With rev-vdW-DF2, we obtain for a single Ag_Al defect 5.4 Å beneath the Al-terminated Al3Ti(110) surface a height of Ag above the clean surface's top atoms of -5.36 Å, a displacement of Ag from the lattice site of 0.00 Å, a distance from Ag to the nearest Al of 2.70 Å, a distance from Ag to the nearest Ti of 2.90 Å, a Bader charge of Ag of -1.44 e and a largest displacement of a host atom of 0.05 Å. With rev-vdW-DF2, we obtain for Ag in place of one Si atom 1.9 Å below the Si-terminated TaSi2(10-12) surface a height of Ag above the clean surface's top atoms of -1.91 Å, a displacement of Ag from the lattice site of 0.09 Å, a distance from Ag to the nearest Si of 2.59 Å, a distance from Ag to the nearest Ta of 2.70 Å, a Bader charge of Ag of -0.60 e and a largest displacement of a host atom of 0.21 Å.